First-principles data

* baddeleyite-type hafnium(IV) oxide, Ba-on-Hf substitution complexed with an O-site vacancy, charge -1, spin 1/2, on the O site with 3 Hf at a mean 2.08 Å, about C1 symmetry, nucleus: O with 4 Hf at 2.07 to 2.25 Å, 5.52 Å from the atom with the most spin: HSE06 Fermi contact hyperfine coupling a_iso of ¹⁷O -8.31 MHz, ¹⁷O anisotropic hfi parameter (A∥ − a)/2 -1.36 MHz, ∫(ρ↑ − ρ↓) dV over the atom's Voronoi cell 0.010 electrons, integrated s spin density inside the atomic PAW sphere 0.001 electrons, p-projected spin magnetization within the atom's PAW sphere 0.005 electrons
* α-aluminum(III) oxide [R-3c, no. 167], Ca-on-Al substitution complexed with a H interstitial defect, charge -1, spin 1/2, about C1 symmetry, nucleus: O with 4 Al at 1.86 to 1.98 Å and 1 H at 2.06 Å, 2.06 Å from the atom with the most spin, the lower in isotropic coupling's size of 2 such: r²SCAN on HSE06 geometries (remark: this charge is never the stable one; in a test radical the isotropic part was over 25% off the all-electron value) Fermi contact hyperfine coupling a_iso of ¹⁷O -39.4 MHz, ¹⁷O anisotropic hfi parameter (A∥ − a)/2 -9.15 MHz